Crystal; Case; Theory; Remark; Molecular desorption activation energy from the local Arrhenius slope at 250 °C [eV]; log10(A_des / s⁻¹) for molecular desorption at 250 °C; log10 of the first-order rate constant for molecular desorption in s⁻¹ at 150 °C; log10 of the first-order rate constant for molecular desorption in s⁻¹ at 250 °C; log10 of the first-order rate constant for molecular desorption in s⁻¹ at 350 °C
amorphous SiO2 with 4.1 OH per nm²; "RuO4 adsorbed on a full inhibitor layer of octylphosphonic acid (bound by OctPO3H2 + OH* → PC8H18O3* + H2O; 4.1 per nm²), 1.45 nm² cell"; transition-state theory on r²SCAN+rVV10; "not checked against measurements; one patch of a glass that a learned potential made; the slab has a lower form; with estimated vibrations"; 0.48; 15.4; 9.6; 10.7; 11.5